1. IrNiGeSi (Pmc21, orthorhombic), +3.6% uniaxial strain along [001]: LDA electronic DOS in a window of about ±0.2 eV centered on the Fermi energy 0.390 states/eV per atom, longitudinal stress in uniaxial tension (+) or compression (−) 5.833 GPa
2. CaGa2 (P63/mmc, hexagonal), -1% biaxial strain in the (0001) plane: r2SCAN electronic DOS in a window of about ±0.2 eV centered on the Fermi energy 0.099 states/eV per atom, strain energy E_s 1.822 meV/atom, average in-plane normal stress (+ tensile, − compressive) -1.423 GPa
3. HfNbC2 (P4/mmm, tetragonal), +3% biaxial strain in the (001) plane: PBEsol electronic DOS in a window of about ±0.2 eV centered on the Fermi energy 0.304 states/eV per atom, average v_F 7.043 10⁵ m/s, strain energy E_s 40.88 meV/atom, average in-plane normal stress (+ tensile, − compressive) 17.36 GPa
4. IrCoSi4 (R-3m), at 2 GPa: r²SCAN+rVV10 electronic DOS in a window of about ±0.2 eV centered on the Fermi energy 0.293 states/eV per atom
5. La2BiAlO6 (P4/mmm, tetragonal): rSCAN (remark: doubtful) electronic DOS in a window of about ±0.2 eV centered on the Fermi energy 0.415 states/eV per atom
6. Mg2AgCd (Fm-3m, cubic), +2% uniaxial strain along [111], other dimensions held: PBEsol electronic DOS in a window of about ±0.2 eV centered on the Fermi energy 0.280 states/eV per atom, average v_F 12.53 10⁵ m/s, strain energy E_s 2.518 meV/atom, longitudinal stress in uniaxial tension (+) or compression (−) 2.368 GPa
7. Pt4Pd2GeSi2 (Immm): PBEsol electronic DOS in a window of about ±0.2 eV centered on the Fermi energy 0.283 states/eV per atom
8. Co6PtNi (P4/mmm, tetragonal): PBEsol electronic DOS in a window of about ±0.2 eV centered on the Fermi energy 1.114 states/eV per atom, spin polarization ratio near the Fermi energy -69.37 %, maximum spin magnetic moment on a single atom 1.685 μB
9. TiAlO3 (R3c, rhombohedral): r2SCAN electronic DOS in a window of about ±0.2 eV centered on the Fermi energy 0.504 states/eV per atom, spin polarization ratio near the Fermi energy 100 %, maximum spin magnetic moment on a single atom 0.702 μB
10. Pd (Fm-3m): revPBE electronic DOS in a window of about ±0.2 eV centered on the Fermi energy 2.108 states/eV per atom, average v_F 2.936 10⁵ m/s, direction-averaged ω_p 7.432 eV, direction-averaged ρλ 4.142 10⁻¹⁶ Ω m²; vs experiment: plasma energy = 5.67 eV (from infrared Drude fit, optical)
11. Ga2CO (R-3m, rhombohedral): PBEsol electronic DOS in a window of about ±0.2 eV centered on the Fermi energy 0.134 states/eV per atom
12. PtPdSi2 (Pmc21), +2% uniaxial strain along [001], other dimensions held: r2SCAN electronic DOS in a window of about ±0.2 eV centered on the Fermi energy 0.237 states/eV per atom, strain energy E_s 5.197 meV/atom, longitudinal stress in uniaxial tension (+) or compression (−) 5.188 GPa
13. Pd3Sn2Sb2 (Cm, monoclinic): LAK electronic DOS in a window of about ±0.2 eV centered on the Fermi energy 0.328 states/eV per atom
14. Mn2CoPd (P4/mmm, tetragonal), +2% uniaxial strain along [001]: LDA electronic DOS in a window of about ±0.2 eV centered on the Fermi energy 0.803 states/eV per atom, average v_F 2.879 10⁵ m/s, spin polarization ratio near the Fermi energy 31.50 %, maximum spin magnetic moment on a single atom 3.236 μB
15. FeCo3 (P4/mmm, tetragonal), +1% biaxial strain in the (100) plane: PW91 electronic DOS in a window of about ±0.2 eV centered on the Fermi energy 1.073 states/eV per atom, average v_F 3.052 10⁵ m/s, spin polarization ratio near the Fermi energy -67.80 %, maximum spin magnetic moment on a single atom 2.629 μB
16. LiPbTiH6 (F-43m, cubic): r2SCAN electronic DOS in a window of about ±0.2 eV centered on the Fermi energy 0.386 states/eV per atom, maximum spin magnetic moment on a single atom 0.558 μB
17. VMoP2 (P3m1, trigonal): LAK electronic DOS in a window of about ±0.2 eV centered on the Fermi energy 0.513 states/eV per atom
18. HfTi2NbN4 (P2/m, monoclinic), at 12 GPa: PBEsol electronic DOS in a window of about ±0.2 eV centered on the Fermi energy 0.391 states/eV per atom
19. TaMoS3Se (P3m1, trigonal): PBE+D3(BJ) electronic DOS in a window of about ±0.2 eV centered on the Fermi energy 0.428 states/eV per atom
20. Mo4Te3 (R-3m, rhombohedral), -0.8% biaxial strain in the (0001) plane: PBE electronic DOS in a window of about ±0.2 eV centered on the Fermi energy 0.778 states/eV per atom, strain energy E_s 2.048 meV/atom, average in-plane normal stress (+ tensile, − compressive) -1.633 GPa
21. Pb2TiTaO6 (P4/mmm), +1% uniaxial strain along [100], other dimensions held: PBEsol electronic DOS in a window of about ±0.2 eV centered on the Fermi energy 0.296 states/eV per atom, spin polarization ratio near the Fermi energy 17.23 %, strain energy E_s 1.145 meV/atom, longitudinal stress in uniaxial tension (+) or compression (−) 3.364 GPa
22. CuAuSn8 (C222, orthorhombic): PBEsol (remark: doubtful) electronic DOS in a window of about ±0.2 eV centered on the Fermi energy 0.486 states/eV per atom
23. FeB-type YPt (Pnma, orthorhombic), -1.2% uniaxial strain along [001]: PBEsol electronic DOS in a window of about ±0.2 eV centered on the Fermi energy 0.564 states/eV per atom, strain energy E_s 1.106 meV/atom, longitudinal stress in uniaxial tension (+) or compression (−) -1.240 GPa
24. SnSi3CGe3 (Cm, monoclinic), +0.75% biaxial strain in the (010) plane: LDA electronic DOS in a window of about ±0.2 eV centered on the Fermi energy 0.183 states/eV per atom
25. MnNbO4 (I-4m2, tetragonal): PBEsol electronic DOS in a window of about ±0.2 eV centered on the Fermi energy 0.253 states/eV per atom, spin polarization ratio near the Fermi energy 81.68 %, maximum spin magnetic moment on a single atom 3.278 μB
26. La6ZnSnC2 (P4/mmm, tetragonal): revPBE electronic DOS in a window of about ±0.2 eV centered on the Fermi energy 0.898 states/eV per atom
27. TiNbMoN3 (P3m1, trigonal): rVV10 electronic DOS in a window of about ±0.2 eV centered on the Fermi energy 0.446 states/eV per atom
28. Hf2TaC2N (P-3m1, trigonal): WC electronic DOS in a window of about ±0.2 eV centered on the Fermi energy 0.250 states/eV per atom
29. In2B3N3As2 (Cm, monoclinic), at 5 GPa: PBE electronic DOS in a window of about ±0.2 eV centered on the Fermi energy 0.156 states/eV per atom
30. NaTl-type LiAl: r2SCAN electronic DOS in a window of about ±0.2 eV centered on the Fermi energy 0.154 states/eV per atom, average v_F 5.254 10⁵ m/s
31. HfZrCN (P3m1, trigonal): optB88-vdW electronic DOS in a window of about ±0.2 eV centered on the Fermi energy 0.310 states/eV per atom, average v_F 5.171 10⁵ m/s, Hill-averaged shear modulus G_H 148.8 GPa, Hill Young's modulus E_H 370.6 GPa, C11 471.1 GPa, C12 152.0 GPa
32. HfNb3Si4 (Pm, monoclinic): PBE electronic DOS in a window of about ±0.2 eV centered on the Fermi energy 0.530 states/eV per atom